CuAu-ordered GaAlN2, missing Ga atom
functional: r2SCAN with HSE06 band edges
number of singly occupied orbitals in the -2 charge state: 1
number of singly occupied orbitals in the -3 charge state: 0.00

LuAlO3 (130) surface (Imma), terminated by half a plane of LuO over O, from the bulk band edges
functional: HSE06
electron affinity: 0.78 eV

CaGeO3 perovskite (120) surface (Pnma), terminated by O over O and Ca2Ge2O2
functional: r²SCAN
surface relaxation Δz of the outer O atoms (relative to the slab center, outward positive): 0.42 Å

MoO3-II (P2_1/m)
functional: r2SCAN+rVV10
hull distance: 24 meV/atom
cohesive energy E_c: 5.71 eV atom⁻¹
ρ: 4.84 g/cm3
experiment: MoO3 (orthorhombic, Pnma): density = 4.692 g/cm³; MoO3 (rhombic, Pnma): cohesive energy = 5.5367 eV per atom (0 K)